With r2SCAN+rVV10, we obtain for the band of the Si-O stretch of O bonded to Hf and Si (mixed with the Hf-O stretch of O bonded to Hf and Si; one mode per cell) at the reacting site before the step O-HfCl3* + iPrOH → O-HfCl2(OiPr)* + HCl (earlier: HfCl4 binds at O-H and loses Cl as HCl) on α-cristobalite SiO2(101) with 4.9 single silanols per nm² (1.6 nm² cell) (remark: such values missed their lab check in r2SCAN+rVV10) a harmonic normal-mode frequency of 1030 cm⁻¹ and a harmonic wavenumber with deuterium substituted for hydrogen of 1032 cm⁻¹.